Computed values

We ran SCAN+rVV10 on Na at the Si position in hexagonal SiO2 (silica) (space group P6322) (sublattice concentration 1/12) (remark: doubtful: it includes the strain energy of another functional's geometry) and found that its ΔE_sub is 11.63 eV.